| Crystal | Symmetry | System | Functional | Result |
|---|---|---|---|---|
| monoclinic Zn2Sn2As3N | #5 | (001)-oriented surface | r²SCAN | E_surf 0.61 J m-2 |
| cubic BaS (100) with a cubic CsH (100) overlayer | - | - | r2SCAN+rVV10 | interface separation energy 0.532 J m-2; shortest film–substrate distance 2.97 Å; interfacial dipole -1.37 eV |
| β-(AlxGa1−x)2O3 (x = 0.125)–β-Al0.75In0.5Ga0.75O3 heterointerface on a (010) β-Ga2O3 substrate | - | - | a dielectric-dependent hybrid + spin-orbit coupling | E_c(β-Al0.75In0.5Ga0.75O3) - E_c(β-Al0.25Ga1.75O3) -0.264 eV; computed bandgap of β-Al0.25Ga1.75O3 5.24 eV; computed bandgap of β-Al0.75In0.5Ga0.75O3 4.96 eV |
| Rh2MoO6 | P42/mnm | - | r²SCAN | modulus of rigidity (G) 69 GPa; Young's modulus 189 GPa |